{"formula": "monoclinic ordered GeZr0.5Ti0.5O4", "sg": "P2", "case": "+1.5% biaxial strain in the (001) plane, other dimensions held", "xc": "r²SCAN", "mean electron effective mass [m_e]": 1.92}
{"formula": "trigonal AlBN2", "sg": "P3m1", "case": "-3% biaxial strain in the (0001) plane", "xc": "PBEsol", "mean electron effective mass [m_e]": 0.99}
{"formula": "orthorhombic As2CdPb2", "sg": "Cmc2_1", "case": "+1.5% shear strain between [100] and [001]", "xc": "PBE", "remark": "doubtful", "mean electron effective mass [m_e]": 0.33}
{"formula": "rhombohedral BePbSSe", "sg": "R3m", "xc": "PBEsol", "remark": "doubtful", "mean electron effective mass [m_e]": 0.51}
{"formula": "cubic lead hafnate", "xc": "LDA", "mean electron effective mass [m_e]": 0.26}
{"formula": "TlSe-type thallium indium ditelluride", "case": "+4.5% shear strain between [100] and [001]", "xc": "PBE", "mean electron effective mass [m_e]": 0.18}
{"formula": "cubic ordered Ba0.5Sr0.5Hf0.5Zr0.5O3", "sg": "F-43m", "xc": "PBEsol", "mean electron effective mass [m_e]": 0.48}
{"formula": "orthorhombic O13Pb4Sb2Ti2", "sg": "Imm2", "case": "+1.5% biaxial strain in the (100) plane, other dimensions held", "xc": "PBE", "mean electron effective mass [m_e]": 0.32}
{"formula": "WMoSe2Te2", "sg": "P3m1", "xc": "LDA", "mean electron effective mass [m_e]": 0.45}
{"formula": "orthorhombic Ba3O9SnZr2", "sg": "Pmm2", "case": "on the lattice of Ba3Ti2SnO9", "xc": "r²SCAN", "mean electron effective mass [m_e]": 0.51}
{"formula": "trigonal S6Sn2Ti", "sg": "P-3m1", "case": "-0.8% biaxial strain in the (0001) plane", "xc": "PBE+D3(BJ)", "mean electron effective mass [m_e]": 0.94}
{"formula": "rhombohedral AlLa2O6Sc", "sg": "R-3", "xc": "PBEsol", "remark": "doubtful", "mean electron effective mass [m_e]": 2.35}